rhombohedral Hf2CSb in R-3m, No. 166, fixed Ti2CSb cell | DFT-LDA | density of states within about 0.2 eV of the Fermi level: 0.499 states/eV per atom | mean Fermi velocity: 5.516 10⁵ m/s
orthorhombic Ga3Al2AsBi4 in Imm2, No. 44 | r2SCAN+D4 | density of states within about 0.2 eV of the Fermi level: 0.032 states/eV per atom
CaLuZn4 in F-43m | AM05 | density of states within about 0.2 eV of the Fermi level: 0.413 states/eV per atom
orthorhombic V5Ir in Cmmm, No. 65 | HSE06 hybrid DFT | density of states within about 0.2 eV of the Fermi level: 0.482 states/eV per atom
trigonal TaW3CN3 in P3m1, No. 156 | HSE06 hybrid DFT | density of states within about 0.2 eV of the Fermi level: 0.562 states/eV per atom
tetragonal TiMoRu3Ir3 in P4mm, No. 99, fixed TiMoRu3Ni3 cell | rVV10 | density of states within about 0.2 eV of the Fermi level: 0.759 states/eV per atom
gray As in R-3m | HSE06+D3(BJ) | density of states within about 0.2 eV of the Fermi level: 0.030 states/eV per atom
tetragonal V2Sn in I4/mmm, No. 139, pressure: 6 GPa | DFT-LDA | density of states within about 0.2 eV of the Fermi level: 0.693 states/eV per atom | mean Fermi velocity: 3.171 10⁵ m/s
rhombohedral NbV2S6 in R-3, No. 148 | r2SCAN+rVV10 | density of states within about 0.2 eV of the Fermi level: 0.488 states/eV per atom | spin polarisation near the Fermi level: 81.34 % | largest spin moment on one atom: 1.354 μB
cubic VMo in Pm-3m, No. 221 | GW (G₀W₀@PBE) | density of states within about 0.2 eV of the Fermi level: 0.863 states/eV per atom | mean Fermi velocity: 5.442 10⁵ m/s
tetragonal Y3Si2 in P4/mbm, No. 127, fixed Sc3Si2 cell | BEEF-vdW | density of states within about 0.2 eV of the Fermi level: 0.799 states/eV per atom
orthorhombic Ti3O in Cmmm, No. 65 | WC | density of states within about 0.2 eV of the Fermi level: 0.524 states/eV per atom | mean Fermi velocity: 3.098 10⁵ m/s